Computed values

Q: What does r2SCAN meta-GGA give for Ba2Mg4AgSn3 (space group P-4m2)?
A: The position of the reflectivity dip is 570 nm and the reflectance R(λ_dip) is 42 %.

Q: What does r2SCAN meta-GGA give for Cu1 Ga2 In1 La1 (space group Imm2, #44)?
A: The minimum Cu–Ga interatomic distance is 2.38 Å, the minimum Cu–In interatomic distance is 2.57 Å and the minimum La–Ga interatomic distance is 3.22 Å.

Task: estimate the r²SCAN+U result for Fe1 Lu2 O6 Ti1 (space group P-1, #2).
Answer: magnetic moment per atom 0.00 μB/atom

Q: What does r2SCAN meta-GGA give for F11 La1 Pb2 (space group Ibam, #72)?
A: The volume is 16.4 Å^3/atom.

Q: What does r²SCAN+U+rVV10 shifted to the HSE06 gap give for Br1 Ca2 Fe1 O3 (space group P4/nmm, #129)?
A: The refractive index perpendicular to the c axis at 589 nm is 2.05 and the refractive index along the c axis at 589 nm is 2.00.

Q: What does r2SCAN meta-GGA give for N1 S1 Sc2 (space group P63/mmc, #194)?
A: The minimum Sc–N interatomic distance is 2.27 Å and the minimum Sc–S interatomic distance is 2.61 Å.

Q: What does r²SCAN+U give for F4 Mg1 Mn1 (space group Cm, #8)?
A: The ΔH_f is -3.34 eV/atom.

Q: What does r2SCAN meta-GGA give for Ba1 In3 Sr2 (space group P4/mmm, #123)?
A: The Ba 5d partial density of states at the Fermi level per eV per Ba atom is 0.48, the Sr 4d partial density of states at the Fermi level per eV per Sr atom is 0.40, the In 5s partial density of states at the Fermi level per eV per In atom is 0.043 and the In 5p partial density of states at the Fermi level per eV per In atom is 0.68.

Q: What does r²SCAN+U+rVV10 give for Cl5 Cs1 Mn1 Tl2 (space group I4/mcm, #140)?
A: The ⟨q_Bader⟩(Cs) is 0.86 e, the ⟨q_Bader⟩(Tl) is 0.75 e, the ⟨q_Bader⟩(Mn) is 1.39 e and the ⟨q_Bader⟩(Cl) is -0.75 e.

Q: What does r²SCAN+rVV10 give for C7H6ClFO3S (space group P21/c)?
A: The avg. Bader vol. (C) is 9.9 Å^3, the avg. Bader vol. (H) is 6.2 Å^3, the avg. Bader vol. (O) is 17.0 Å^3, the avg. Bader vol. (S) is 5.6 Å^3, the avg. Bader vol. (Cl) is 29.3 Å^3 and the avg. Bader vol. (F) is 16.1 Å^3.

Q: What does r²SCAN+rVV10 give for F4 Na1 Sb1 (space group P21/c, #14)?
A: The abs(C_Q) for Sb is 436 MHz and the highest NQR transition frequency for Sb is 128 MHz.

Q: What does r2SCAN meta-GGA give for Ta2V4C3P3 (space group C2/c)?
A: The interband ε_2 at 3 eV is 15 and the interband ε_2 at 5 eV is 12.